DFT results

compound	symmetry	case	functional	result
Na₂LiRhCl₆	R3, no. 146	uniaxial [0001] strain of +1.6%	r2SCAN+rVV10+SOC	atomic volume 23.0 Å³ per atom
EuLaPt2Zn2	P-3m1	-	PBEsol+U	average DOS within approximately ±0.2 eV of the Fermi level 0.591 states/eV per atom; spin polarization near E_F 2.17 %; largest single-site spin moment (m_max) 6.712 μB